DFT results

Crystal  Case  Method  Shortest intracluster Bi–Bi distance [Å]  d_min to surface Ni [Å]  Total Bader charge of the cluster [e]  sum of the Hirshfeld spin moments of the cluster atoms [μ_B]  Cluster–substrate binding energy excluding the relaxation of the detached cluster (positive = bound) [eV]
a 4-atom Bi cluster on bare NiAl(110)  lowest flat-lying form  r2SCAN+rVV10  3.23  2.64  -0.38  0.0  9.41